Simulation summary

| crystal | space group | system | theory | remark | result |
|---|---|---|---|---|---|
| bare Cu(111) | - | Zn atom (in CH3Zn; bonded to C, and to 3 Cu of the surface) of reacted ZnMe2 (split into CH3Zn (on Cu) and CH3 (on Cu)), coverage 1.14 per nm² | r²SCAN on r²SCAN+rVV10 geometries | other products may be lower | Bader charge of Zn (ground state) 0.51 e; Bader charge of Zn (with the core hole, counting its charge) 0.78 e; adsorbate's gain of Bader electrons with the core hole (which overstates the charge transfer) 0.78 |
| silanol-terminated SiO₂ (α-cristobalite, (101) face) with 4.9 single ≡Si–OH sites per nm² | - | N atom (in Br2H2HfN; bonded to 2 H and Hf; accepting an H bond from O) of the adsorbed product of the step O-HfBr3* + NH3 → O-HfBr2(NH2)* + HBr (earlier: HfBr4 binds at O-H and loses Br as HBr), coverage 0.61 per nm² | r²SCAN+rVV10 | the product may have lower forms | bond length N-H 1.01 Å; bond length N-Hf 2.05 Å; hydrogen-bond length from H to its acceptor (accepted from O) 1.83 Å; height above the adsorbate-free surface's top heavy atom 1.4 Å |
| ceria (CeO₂) | Fm3̄m | F substitutional on O (F_{O}) | HSE06 | - | distance from the F atom to its nearest neighbour, Ce (charge +1) 2.47 Å; displacement of the F atom from the lattice site (charge +1) 0.00 Å; distance from the F atom to its nearest neighbour, Ce (charge 0) 2.46 Å; displacement of the F atom from the lattice site (charge 0) 0.03 Å |
| single H substituting for one O in amorphous Ga–Zn oxide of composition Ga:Zn = 5:1 | - | charge 0, with H bonded to Ga at 1.61 Å, Zn at 1.85 Å, and 2.41 Å from the nearest O | r2SCAN | a learned potential made the glass | Bader charge of H -0.40 e |
| Ge(110) surface with all other surface sites capped by H | - | reaction AsH2C(CH3)3(g) → AsHC(CH3)3* + H* (dissociative adsorption) at two bonded surface atoms (bare Ge and bare Ge), 1.36 nm² cell | r²SCAN+rVV10 | - | zero-point correction to the activation barrier (from the adsorbed state) -0.10 eV; zero-point correction to the transition-state energy (relative to the separated reactants) -0.07 eV; zero-point correction to the adsorption energy before reaction 0.03 eV; zero-point correction to the reaction energy (from the separated reactants to the product) 0.01 eV |
| 6-layer WS₂ with AbA BcB CaC AbA BcB CaC stacking | - | sites lettered from the bottom, anions in capitals | rev-vdW-DF2 | not checked against measurements | lattice constant (fixed at the lone layer's) 3.170 Å; interlayer binding energy (per interface) 22.58 meV/Å²; electrostatic potential step (vacuum above minus below) -305.2 mV; out-of-plane 2D polarization (positive upward) -2.702 pC/m |
| cleavage of the Ge–H bond in the SiGe cluster model GeH(SiH₃)₂–H by HF in aqueous solution | - | 3 further explicit waters, etchant at 1 mol/L, direct path with no adduct | B3LYP-D4/C-PCM | this method missed its lab check; ωB97M-V's barriers for Ge and SiGe are far above those from measured etch rates | Gibbs energy rise at 25 °C (between the two points that set ωB97M-V's barrier) 145.6 kJ/mol |
| aluminum- and tantalum-doped TiO₂ anatase (1 Al and 1 Ta in place of titanium in 16 formula units) | - | lowest arrangement found, stress-free, space group Pmm2, the ideal anatase cell's axes a ≤ b, single domain at 0 K and fixed strain | PBEsol | the same calculation in r2SCAN+rVV10 missed its lab check | permittivity between fields of ±1 MV/cm (along b) 54.3; polarization induced by 1 MV/cm (along b) 4.72 μC/cm²; energy density stored at 1 MV/cm (along b) 2.34 J/cm³ |
| InGaZnO4 | P2/m | P on O's site, with its cations ordered, in its lowest form at each charge | HSE06 | its two charges lie on unlike sites or axes; not checked against measurements | transition level above valence band (+1/-1) 2.58 eV; pressure coefficient of the transition level's height above the valence band (+1/-1) -10 meV/GPa; pressure coefficient of the transition level's depth below the conduction band (+1/-1) 33 meV/GPa |
| bare Ru(0001) surface | - | H2 adsorbed on a full inhibitor layer of ethanethiol (bound by EtSH → C2H5S* + ½ H2; 6.3 per nm²), 1.57 nm² cell | transition-state theory on rev-vdW-DF2//r²SCAN+rVV10 | r2SCAN+rVV10 missed its lab check on layers' densities and losses | log10 of the rate constant of molecular desorption in s⁻¹ (150 °C) 11.8; log10 of the rate constant of molecular desorption in s⁻¹ (250 °C) 11.7; log10 of the rate constant of molecular desorption in s⁻¹ (350 °C) 11.6; log10 of the rate constant of molecular desorption in s⁻¹ (450 °C) 11.6 |
| Si₃H₈* ⟶ SiH₃SiHSiH₃* + H* at the Si-terminated (011) facet of IrSi (lattice constants b < a < c) | - | - | harmonic transition-state theory on RPBE//rev-vdW-DF2 | it probably has a faster way to split; no saddle was found on the path | log10 of the reaction probability per collision from the gas (300 °C) -7.6 |
| a-CaMgSi₂O₆ | - | reaction Mg-O + H2O → Mg-OH + H-O of one molecule with one Mg-O bond, at one 2.1 Å bond picked for a low transition state, with the attacked Mg bonded to 4 O, and the leaving O to 1 Si, 1 Mg and 2 Ca at angles of 92°, 97° and 110° to the bond | rev-vdW-DF2 on r²SCAN+rVV10 geometries | not checked against measurements; a learned potential made the glass; other bonds change too; the search is unsure in glasses with a metal; includes a lasting rearrangement of the glass | energy of the molecule beside the bond before it reacts (relative to the free gas and the empty glass) -0.54 eV |
| electron-impact fragmentation of SnOBr gas into the cation SnBr⁺ and the atomic anion O⁻ | - | - | PBE0-D3(BJ)//ωB97X-D3(BJ) | not checked against measurements | thermochemical threshold energy at 0 K 9.08 eV |
| product complex for the gas-phase ligand-exchange reaction HfCl₄ + Al(C₂H₅)₃ → Hf(C₂H₅)Cl₃ + Al(C₂H₅)₂Cl | - | singlet | PW6B95-D3(BJ)//ωB97X-D3(BJ) | not checked against measurements | enthalpy at 298 K relative to the separated reactants -91.8 kJ/mol |
| amorphous In-Ga-Zn oxide (In:Ga:Zn = 1:2:1) | - | O atom (bonded to 1 In and 2 Ga; 3.61 Å from the defect) at interstitial H (charge +1; as a hydroxyl; nearest metals Ga at 2.4 Å, Zn at 2.7 Å, In at 2.7 Å, Ga at 2.8 Å and In at 3.0 Å) | r2SCAN | not checked against measurements; a learned potential made the glass; without the cell's charged background, about 0.2 eV higher per unit of positive charge; with the core hole its sign may differ | initial-state O 1s binding-energy shift (relative to its element's mean in the defect-free film) 0.59 eV; initial-state O 1s binding-energy shift (relative to the same atom without the defect) 0.21 eV |
| charge-compensated B-doped tetragonal Hf₀.₅Zr₀.₅O₂ (P42/nmc) with B on 6.25% of cation sites and vacancies on 1.56% of O sites | - | stress-free, one quasi-random Hf15Zr15B2O63 cell | r2SCAN | the same calculation in r2SCAN+rVV10 missed its lab check; the tetragonal cell is distorted, and is tetragonal only on average | energy relative to the polar Pca21 phase -6.3 meV per formula unit |
| InP (indium phosphide) | F4̄3m | (111) CTB, a rotation twin, repeated every 34 Å | HSE06 on r²SCAN geometries | not checked against measurements | computed band gap without the fault 1.350 eV |
| Hf-Sn compound Hf₅Sn₄ | P6₃/mcm | r2SCAN structure | LAK | - | mean Fermi velocity 4.70 ×10⁵ m/s |
| isolated neutral Mg–Si diatomic system | - | lowest electronic state found, spin-unrestricted | scalar-relativistic ωB97M-V | unlike r2SCAN's | net number of unpaired spins (0.15 Å apart) 0.00; net number of unpaired spins (0.8 Å apart) 0.00 |
| monoclinic HfO2 | P21/c | Ti on Hf's site next to interstitial N, charge +1, C1 symmetry | HSE06 at r²SCAN's lattice | - | mean distance from N to 2 O neighbours (for the defect's N) 1.424 Å |
| Rh(CH2CHCHCH2)Cp adsorbed on Rh(211) | - | - | detailed balance with unit sticking on r²SCAN+rVV10//rev-vdW-DF2 | the same calculation in rev-vdW-DF2 missed its lab check on binding energies; the slab's lower magnetic state isn't used | log10 of the desorption rate constant in s⁻¹ (200 °C) -29.4; log10 of the desorption rate constant in s⁻¹ (300 °C) -21.2; log10 of the desorption rate constant in s⁻¹ (400 °C) -15.5 |
| wurtzite AlN | P6₃mc | B–H complex (B_{Al}–Hᵢ), charge -1, Cs symmetry, atom: the defect's H, with 1 B and 2 Al as neighbours | r2SCAN | - | on-site force constant (stiffest axis, with all other atoms held) 20.7 eV/Å²; on-site force constant (middle axis, with all other atoms held) 10.1 eV/Å²; on-site force constant (softest axis, with all other atoms held) 7.72 eV/Å²; harmonic zero-point energy with H less that with D 98 meV |
| bare IrO₂(110) surface | - | etch step CHF3(g) → CHF (on 1 O) + 2 F (each on 1 Ir) (CHF3 breaking its C-F bond), 1.20 nm² cell | RPBE//r²SCAN+rVV10 | not checked against measurements; a lower path may exist; a structure isn't fully relaxed; its electronic state is in doubt | reverse barrier 2.60 eV |
| Rh2Si | Pnma | (102) surface, outer planes as cut: Rh/Si/Si2/Si at depths of 0.0/0.2/0.4/0.6 Å, axes: 5.5 × 3.9 × 7.4 Å | rev-vdW-DF2 | not checked against measurements | work function 5.02 eV |